Simulation summary

According to PET-OMat-S (machine-learned potential), intermetallic MoRu7 in Cmm2, No. 35 has an incompressibility of 284 GPa.
According to GGA-PBEsol, silver bismuth tungstate in I-4, No. 82 has an incompressibility of 88 GPa.